Formula	Symmetry	Theory	net spin moment [Bohr magnetons per atom]
rhombohedral VAg2As2	R-3m, No. 166	r2SCAN+rVV10	0.00
monoclinic In9B	P21/m, No. 11	r²SCAN	0.00